ωB97M-V/SMD//B3LYP-D4 with no outer waters gives [Ru(C2H3O2)2(OH)(H2O)3](aq) (octahedral, doublet, ligand bound by 2 carboxyl O; ligand, in any protonation state: acetate) a min. Wiberg BO for Ru–O(carboxyl) of 0.38, a greatest Wiberg BO of any Ru–O(carboxy) bond of 0.45, a Wiberg bond index (WBI) between Ru and the hydroxo ligand of 0.73, a lowest Ru–H2O bond order (Wiberg) of 0.29 and a maximum Ru–OH₂ Wiberg bond index of 0.30.